| Formula | Case | Method | Remark | Infrared band strength per cell for out-of-plane polarisation [km/mol] |
|---|---|---|---|---|
| α-cristobalite SiO2(101) with 4.9 single silanols per nm² | band of the antisymmetric N-C stretch of CH3 bonded to N (mixed with the rock of CH3 bonded to C; 2 modes per cell) at the reacting site after the step O-H* + Mo(NtBu)2(NMe2)2 → O-Mo(NtBu)2(NMe2)* + HNMe2, 1.6 nm² cell | rev-vdW-DF2 | not checked against measurements; the product may have lower forms | 1.1 |